First-principles data

According to r2SCAN+rVV10, wurtzite Al0.75Sc0.25N with Zr on 6.25% of the cation sites and compensating vacancies on 2.08% of the cation sites (stress-free, one quasi-random Al32Sc12Zr3N48 cell, uniform polarization reversal through the layered hexagonal structure) (remark: not checked against measurements) has a polarisation switching barrier of 88.4 meV per formula unit, an E<sub>reversed</sub> − E<sub>initial</sub> (dopants fixed in place) of 9.7 meV per formula unit and a P<sub>s</sub> = ΔP/2 along the c axis of 101.5 μC/cm². According to r2SCAN+rVV10, polar orthorhombic (Pca21) Hf0.5Zr0.5O2 with Sc on 6.25% of the cation sites and compensating vacancies on 1.56% of the O sites ((111) film at -1% biaxial strain, one quasi-random Hf15Zr15Sc2O63 cell, uniform polarization reversal with the polar and spacer layers swapping roles) (remark: not checked against measurements) has a polarisation switching barrier of 54.8 meV per formula unit, an E<sub>reversed</sub> − E<sub>initial</sub> (dopants fixed in place) of 15.4 meV per formula unit, a P<sub>s</sub> = ΔP/2 along the c axis of 52.8 μC/cm² and a spontaneous polarization P<sub>s</sub> perpendicular to the film plane of 31.0 μC/cm². At the r²SCAN level, polar orthorhombic (Pca21) ZrO2 with Al on 6.25% of the cation sites and F on 3.12% of the anion sites (stress-free, one quasi-random Zr30Al2O62F2 cell, lowest unconstrained path found for polarization reversal in 32 formula units) (remark: not checked against measurements) shows a polarisation switching barrier of 31.2 meV per formula unit. According to DFT-LDA, cation-codoped polar orthorhombic ZrO<sub>2</sub> containing Sc (3.12% of cation sites) and Nb (3.12% of cation sites) (stress-free, one quasi-random Zr30ScNbO64 cell, uniform polarization reversal through the tetragonal structure) (remark: not checked against measurements) has a polarisation switching barrier of 39.1 meV per formula unit, an E<sub>reversed</sub> − E<sub>initial</sub> (dopants fixed in place) of 0.0 meV per formula unit and a P<sub>s</sub> = ΔP/2 along the c axis of 56.6 μC/cm². At the RPA@r2SCAN on r2SCAN+rVV10 geometries level, hexagonal wurtzite GaN ((0001) film at 0% biaxial strain, uniform polarization reversal through the layered hexagonal structure) (remark: not checked against measurements) shows a polarisation switching barrier of 597.7 meV per formula unit. At the DFT-LDA level, polar orthorhombic (Pca21) Hf0.5Zr0.5O2 with Gd on 6.25% of the cation sites, Ge on 3.12% of the cation sites and compensating vacancies on 1.56% of the O sites (stress-free, one quasi-random Zr15Hf14Gd2GeO63 cell, uniform polarization reversal with oxygen crossing the cation planes, through Pbcm) (remark: not checked against measurements) shows a polarisation switching barrier of 134.6 meV per formula unit, an E<sub>reversed</sub> − E<sub>initial</sub> (dopants fixed in place) of 9.0 meV per formula unit and a P<sub>s</sub> = ΔP/2 along the c axis of 69.4 μC/cm². According to GGA-PBEsol, wurtzite-structure GaN with 50% of its cation sites occupied by In (stress-free, one quasi-random Ga24In24N48 cell, lowest unconstrained path found for polarization reversal in 48 formula units) (remark: not checked against measurements) has a polarisation switching barrier of 95.3 meV per formula unit. According to DFT-LDA, cation-codoped polar orthorhombic ZrO<sub>2</sub> containing Sc (6.25% of cation sites) and Nb (6.25% of cation sites) (stress-free, one quasi-random Zr28Sc2Nb2O64 cell, uniform polarization reversal through the tetragonal structure) (remark: not checked against measurements) has a polarisation switching barrier of 39.1 meV per formula unit, an E<sub>reversed</sub> − E<sub>initial</sub> (dopants fixed in place) of -0.5 meV per formula unit and a P<sub>s</sub> = ΔP/2 along the c axis of 57.1 μC/cm². According to HSE06 on r2SCAN+rVV10 geometries, Sc-doped, O-deficient Pca2_1 HfO<sub>2</sub> with Sc on 6.25% of cation sites and O vacancies on 1.56% (charge-compensating) plus 1.56% (uncompensated) of the O sites (stress-free, one quasi-random Hf30Sc2O62 cell, uniform polarization reversal through the tetragonal structure) (remark: not checked against measurements) has a polarisation switching barrier of 65.9 meV per formula unit. At the GGA-PBEsol level, wurtzite-structure Al<sub>0.75</sub>Sc<sub>0.25</sub>N with 2.08% of its cation sites occupied by In (stress-free, one quasi-random Al35Sc12InN48 cell, lowest unconstrained path found for polarization reversal in 48 formula units) (remark: not checked against measurements) shows a polarisation switching barrier of 73.9 meV per formula unit. According to DFT-LDA, wurtzite-structure GaN with 20.8% of its cation sites occupied by B (stress-free, one quasi-random Ga38B10N48 cell, uniform polarization reversal through the layered hexagonal structure) (remark: not checked against measurements) has a polarisation switching barrier of 432.1 meV per formula unit and an E<sub>reversed</sub> − E<sub>initial</sub> (dopants fixed in place) of 3.1 meV per formula unit. At the HSE06 on r2SCAN+rVV10 geometries level, Pca2_1 ZrO<sub>2</sub>:Ge with 3.12% Ge on the cation sublattice and 1.56% uncompensated O vacancies on the O sublattice (stress-free, one quasi-random Zr31GeO63 cell, uniform polarization reversal through the tetragonal structure) (remark: not checked against measurements) shows a polarisation switching barrier of 32.4 meV per formula unit. At the r²SCAN level, polar orthorhombic (Pca21) ZrO<sub>2</sub> ((001) film at -1% biaxial strain, uniform polarization reversal with the polar and spacer layers swapping roles) (remark: not checked against measurements) shows a polarisation switching barrier of 43.9 meV per formula unit and a P<sub>s</sub> = ΔP/2 along the c axis of 55.5 μC/cm². At the r²SCAN level, AlN (wurtzite), B content 12.5% and Y content 12.5% of cation sites (stress-free, one quasi-random Al36B6Y6N48 cell, lowest unconstrained path found for polarization reversal in 48 formula units) (remark: not checked against measurements) shows a polarisation switching barrier of 41.1 meV per formula unit. At the r²SCAN level, polar orthorhombic (Pca21) Hf0.5Zr0.5O2 with Ni on 6.25% of the cation sites and compensating vacancies on 3.12% of the O sites (stress-free, one quasi-random Hf15Zr15Ni2O62 cell, uniform polarization reversal with the polar and spacer layers swapping roles) (remark: not checked against measurements) shows a polarisation switching barrier of 52.6 meV per formula unit, an E<sub>reversed</sub> − E<sub>initial</sub> (dopants fixed in place) of 35.4 meV per formula unit and a P<sub>s</sub> = ΔP/2 along the c axis of 42.9 μC/cm². According to r²SCAN, wurtzite-structure AlN with 8.33% of its cation sites occupied by B ((0001) film at 0% biaxial strain, one quasi-random Al44B4N48 cell, uniform polarization reversal through the layered hexagonal structure) (remark: not checked against measurements) has a polarisation switching barrier of 400.1 meV per formula unit and an E<sub>reversed</sub> − E<sub>initial</sub> (dopants fixed in place) of 0.0 meV per formula unit. At the r2SCAN+rVV10 level, the polar Pca2₁ phase of HfO<sub>2</sub> with 3.12 cat.% Ba and compensating vacancies on 1.56% of O sites ((001) film at -2% biaxial strain, one quasi-random Hf31BaO63 cell, uniform polarization reversal with oxygen crossing the cation planes, through Pbcm) (remark: not checked against measurements) shows a polarisation switching barrier of 137.8 meV per formula unit, an E<sub>reversed</sub> − E<sub>initial</sub> (dopants fixed in place) of -0.1 meV per formula unit and a P<sub>s</sub> = ΔP/2 along the c axis of 63.2 μC/cm². According to DFT-LDA, the polar Pca2₁ phase of HfO<sub>2</sub> with 12.5 cat.% Yb and compensating vacancies on 3.12% of O sites (stress-free, one quasi-random Hf28Yb4O62 cell, uniform polarization reversal through the tetragonal structure) (remark: not checked against measurements) has a polarisation switching barrier of 31.5 meV per formula unit, an E<sub>reversed</sub> − E<sub>initial</sub> (dopants fixed in place) of 28.7 meV per formula unit and a P<sub>s</sub> = ΔP/2 along the c axis of 40.0 μC/cm². According to HSE06 on r2SCAN+rVV10 geometries, wurtzite-structure GaN with 25% of its cation sites occupied by Gd (stress-free, one quasi-random Ga36Gd12N48 cell, lowest unconstrained path found for polarization reversal in 48 formula units) (remark: not checked against measurements) has a polarisation switching barrier of 76.1 meV per formula unit. According to GGA-PBEsol, the polar Pca2₁ phase of HfO<sub>2</sub> with 6.25 cat.% Al and compensating vacancies on 1.56% of O sites ((111) film at +1% biaxial strain, one quasi-random Hf30Al2O63 cell, uniform polarization reversal with oxygen crossing the cation planes, through Pbcm) (remark: not checked against measurements) has a polarisation switching barrier of 165.2 meV per formula unit, an E<sub>reversed</sub> − E<sub>initial</sub> (dopants fixed in place) of 16.4 meV per formula unit and a P<sub>s</sub> = ΔP/2 along the c axis of 73.1 μC/cm². At the r²SCAN level, the polar Pca2₁ phase of ZrO<sub>2</sub> with 6.25 cat.% Y and compensating vacancies on 1.56% of O sites (stress-free, one quasi-random Zr30Y2O63 cell, lowest unconstrained path found for polarization reversal in 32 formula units) (remark: not checked against measurements) shows a polarisation switching barrier of 27.8 meV per formula unit. According to r²SCAN, wurtzite AlN with Hf on 12.5% of the cation sites and compensating vacancies on 4.17% of the cation sites (stress-free, one quasi-random Al40Hf6N48 cell, lowest unconstrained path found for polarization reversal in 48 formula units) (remark: not checked against measurements) has a polarisation switching barrier of 66.4 meV per formula unit. At the DFT-LDA level, the polar Pca2₁ phase of HfO<sub>2</sub> with 3.12 cat.% Pb and compensating vacancies on 1.56% of O sites (stress-free, one quasi-random Hf31PbO63 cell, lowest unconstrained path found for polarization reversal in 32 formula units) (remark: not checked against measurements) shows a polarisation switching barrier of 55.4 meV per formula unit. According to r²SCAN, polar orthorhombic ZrO<sub>2</sub> whose cation sites are 6.25% Y and 3.12% Ge, with 1.56% of the O sites vacant to compensate (stress-free, one quasi-random Zr29Y2GeO63 cell, uniform polarization reversal with oxygen crossing the cation planes, through Pbcm) (remark: not checked against measurements) has a polarisation switching barrier of 137.5 meV per formula unit, an E<sub>reversed</sub> − E<sub>initial</sub> (dopants fixed in place) of 7.9 meV per formula unit and a P<sub>s</sub> = ΔP/2 along the c axis of 71.1 μC/cm². According to HSE06 on r2SCAN+rVV10 geometries, the polar Pca2₁ phase of ZrO<sub>2</sub> with 3.12 cat.% Ca and compensating vacancies on 1.56% of O sites ((001) film at 0% biaxial strain, one quasi-random Zr31CaO63 cell, uniform polarization reversal with the polar and spacer layers swapping roles) (remark: not checked against measurements) has a polarisation switching barrier of 39.8 meV per formula unit. At the r2SCAN+rVV10 level, AlN (wurtzite), La content 25% of all cation sites, adjacent basal planes filled in turn by La (stress-free, Al36La12N48 cell, uniform polarization reversal through the layered hexagonal structure) (remark: not checked against measurements; the saddle didn't fully converge; the band's highest image may be no saddle) shows a polarisation switching barrier of 280.6 meV per formula unit. According to HSE06 on r2SCAN+rVV10 geometries, polar orthorhombic (Pca21) Hf0.5Zr0.5O2 with Mn on 6.25% of the cation sites and compensating vacancies on 3.12% of the O sites (stress-free, one quasi-random Hf15Zr15Mn2O62 cell, uniform polarization reversal through the tetragonal structure) (remark: not checked against measurements) has a polarisation switching barrier of 40.3 meV per formula unit. According to HSE06 on r2SCAN+rVV10 geometries, the polar Pca2₁ phase of Hf<sub>0.5</sub>Zr<sub>0.5</sub>O<sub>2</sub> with 12.5 cat.% Nb and N on 6.25% of anion sites (stress-free, one quasi-random Hf14Zr14Nb4O60N4 cell, uniform polarization reversal through the tetragonal structure) (remark: not checked against measurements; the tetragonal structure is distorted) has a polarisation switching barrier of 50.6 meV per formula unit. At the r²SCAN level, polar orthorhombic (Pca21) ZrO2 with Sc on 6.25% of the cation sites and compensating vacancies on 1.56% of the O sites ((111) film at +1% biaxial strain, one quasi-random Zr30Sc2O63 cell, uniform polarization reversal through the tetragonal structure) (remark: not checked against measurements) shows a polarisation switching barrier of 28.7 meV per formula unit, an E<sub>reversed</sub> − E<sub>initial</sub> (dopants fixed in place) of 6.1 meV per formula unit and a P<sub>s</sub> = ΔP/2 along the c axis of 45.2 μC/cm². According to HSE06 on r2SCAN+rVV10 geometries, Ti-doped polar orthorhombic ZrO<sub>2</sub> (Pca2₁) with Ti on 3.12% of cation sites (stress-free, one quasi-random Zr31TiO64 cell, lowest unconstrained path found for polarization reversal in 32 formula units) (remark: not checked against measurements; its saddle is one of uniform reversal) has a polarisation switching barrier of 33.1 meV per formula unit. According to r²SCAN, polar o-HfO<sub>2</sub> (Pca2_1) with a cation sublattice that is 12.5% W and 6.25% vacant, the vacancies compensating the W (stress-free, one quasi-random Hf26W4O64 cell, uniform polarization reversal with the polar and spacer layers swapping roles) (remark: not checked against measurements) has a polarisation switching barrier of 13.3 meV per formula unit, an E<sub>reversed</sub> − E<sub>initial</sub> (dopants fixed in place) of 2.3 meV per formula unit and a P<sub>s</sub> = ΔP/2 along the c axis of 38.5 μC/cm². At the DFT-LDA level, wurtzite-structure Al<sub>0.67</sub>Sc<sub>0.33</sub>N with 4.17% of its cation sites occupied by In (stress-free, one quasi-random Al30Sc16In2N48 cell, uniform polarization reversal through the layered hexagonal structure) (remark: not checked against measurements) shows a polarisation switching barrier of 59.2 meV per formula unit, an E<sub>reversed</sub> − E<sub>initial</sub> (dopants fixed in place) of 3.4 meV per formula unit and a P<sub>s</sub> = ΔP/2 along the c axis of 109.3 μC/cm².